DFT results

Formula  Symmetry  System  Method  Remark  Principal ⁴³Ca hyperfine coupling smallest in magnitude [MHz]  ⁴³Ca hyperfine tensor eigenvalue of intermediate absolute value [MHz]  Largest-magnitude principal value of the ⁴³Ca hyperfine tensor [MHz]
wurtzite GaN  P63mc  As on N's site next to Ca on Ga's site, charge 0, spin 1/2, about C3v symmetry, nucleus: Ca with 4 N at 2.19 to 2.50 Å and 1 As at 2.63 Å, part of the defect, 2.63 Å from the atom with the most spin  HSE06  the isotropic part lacks core polarization  -16.4  -16.4  -33.8